Erbium replacing vanadium in zircon-type LuVO4 [I4_1/amd, tetragonal] (1 out of 6) was studied in PBEsol, where its total spin magnetic moment of the cell equals 3 Bohr magnetons and its largest atomic spin magnetic moment equals 2.833 Bohr magnetons.